DFT results

S at the Σ7 (321)[-111] symmetric tilt grain boundary in bcc Mo, one solute atom per 0.93 nm² | RPBE (remark: the same calculation in r2SCAN missed its lab check) | E$_{seg}$ at the most favorable segregation site, relative to a substitutional site in bulk Mo (negative if bound): -2.19 eV